First-principles data

Calculations on Y2Ni2CGe2 (C2/m) (at 12 GPa) with r2SCAN yield a volume of 15 Å³ per atom.
With r2SCAN+rVV10, we obtain for PdPt2Fe8Mn (Amm2) (+2.25% shear strain between [001] and [010]) (remark: not the ground state) a spin polarisation near the Fermi level of -58.17 % and a largest spin moment on one atom of 3.857 μB.
With WC, we obtain for AlFeRuCr (F-43m) a theoretical band gap of 0.0 eV.
Calculations on Pd6FeMn2 (Fmmm) with PBEsol (remark: not the ground state) yield a theoretical band gap of 0.0 eV.